We ran r²SCAN on trigonal Hg3Al3S3IBr2 (space group P31m) and found that its volume per atom is 28.9 Å³/atom.
We ran optPBE-vdW on tetragonal Mg5ZnO6 (magnesium zinc oxide) (space group P-4m2) (at 3 GPa) and found that its volume per atom is 14.5 Å³/atom.